First-principles data

Formula  Space group  System  Theory  ΔM<sub>tot</sub> per vacancy [μB]
Ag<sub>4</sub>SiO<sub>4</sub>  P4<sub>2</sub>/n  neutral O vacancy (VO)  r2SCAN meta-GGA  0.00
Mg5TeSe4  I-4m2  neutral Se vacancy  r²SCAN+rVV10  0.00